{"compound": "Sc2O", "space_group": "I41/amd", "method": "r²SCAN", "bulk resistivity × MFP, c direction [10⁻¹⁶ Ω m²]": 20.64}
{"compound": "AlGa", "space_group": "P-6m2", "method": "GGA-PBEsol", "bulk resistivity × MFP, c direction [10⁻¹⁶ Ω m²]": 4.345}